Calculated properties

Compound & Symmetry & Theory & Result \\
\hline
Y2MgNi9 & R3m & r2SCAN & bulk modulus K 147 GPa \\
Ti6PdGe2 & P-62m & r2SCAN & worst-axis resistivity scaling figure of merit ρ0 × λ 54.0 ×10⁻¹⁶ Ω m² \\
BaCu4SnP2 & P4/mmm & r2SCAN & mean Bader basin volume V_Bader of Ba 25.7 Å3; mean Bader basin volume V_Bader of Cu 14.5 Å3; mean Bader basin volume V_Bader of Sn 22.7 Å3; mean Bader basin volume V_Bader of P 22.8 Å3 \\
Sc5MoRu6 & Immm & r2SCAN & real part of the dielectric constant at a wavelength of 633 nm 4.5; imaginary part of the dielectric function at 633 nm 24 \\
Ni2PdPtGe2 & P4mm & r2SCAN & interband contribution to ε2 at 3 eV 13; interband contribution to ε2 at 5 eV 8.4 \\
SrLaO2I & Cmcm & r2SCAN+rVV10 & principal EFG component Vzz at the Sr site 9.46 ×10²¹ V/m²; asymmetry parameter of the electric field gradient at Sr 0.14; magnitude of CQ(Sr) 69.8 MHz; highest zero-field quadrupole resonance frequency of the Sr nuclei 11.6 MHz; principal EFG component Vzz at the La site 17.7 ×10²¹ V/m²; asymmetry parameter of the electric field gradient at La 0.16 \\
LaAgGa5 & P4/mmm & r2SCAN & E_form -0.26 eV atom⁻¹ \\
Mg2HfPd3 & Cmmm & r2SCAN & free-carrier plasma energy without interband screening 5.36 eV; unscreened plasma energy (minimum over polarisation directions) 3.70 eV; energy of the lowest plasmon mode 11.90 eV; Q_LSP (−ε′/ε″) at 633 nm 0.46; absorptance averaged over the solar spectrum in the opaque limit 35 %; luminous transmittance T_lum for a 10 nm thin film 30 % \\